First-principles data

free-standing HfO2 slab (parent phase: polar orthorhombic Pca21, orientation: (111), cation layers: 5), [001] polar axis, 1×2 in-plane cell, 3 F⁻ per 90 Å² cell added to the positive side, each paired with one F replacing O on the negative side; r²SCAN+rVV10 (remark: not checked against measurements; includes the effect of the field from its faces' net charge); excess energy per surface area (mean of both faces, relative to the crystal and free HF and H2O at 0 K): 0.923 J/m²; energy relative to the bulk monoclinic (P21/c) phase and free HF and H2O at 0 K: 303.6 meV per cation; energy change from the bare film (per pair of charges put on the faces, taking up HF and giving off H2O, negative if favorable): -3.140 eV
substrate-free Hf0.5Zr0.5O2 film 3 cation layers thick, cut parallel to the (101) plane of the tetragonal P42/nmc crystal, indexed on a 3.6 × 3.6 × 5.2 Å cell, Hf and Zr in alternate planes, in-plane lattice relaxed, with areas as cut, bare; HSE06 on r²SCAN+rVV10 geometries (remark: not checked against measurements; the film left that phase as it relaxed, and what it became depends on the search); excess energy per surface area (mean of both faces, relative to the crystal): 0.911 J/m²; energy relative to the bulk monoclinic (P21/c) phase: 551.8 meV per cation; magnitude of the difference between its faces' vacuum levels: 0.02 eV
free-standing ZrO2 slab (parent phase: polar orthorhombic Pca21, orientation: (111), cation layers: 8), c as the polar axis, 4 O removed from each side per 46 Å² cell, 2 F added for every O removed; PBEsol on r²SCAN+rVV10 geometries (remark: not checked against measurements; includes the effect of the field from its faces' net charge); excess energy per surface area (mean of both faces, relative to the crystal and free HF and H2O at 0 K): -0.750 J/m²; energy relative to the bulk monoclinic (P21/c) phase and free HF and H2O at 0 K: -81.6 meV per cation; energy change from the bare film (per O replaced by 2 F, taking up HF and giving off H2O, negative if favorable): -1.519 eV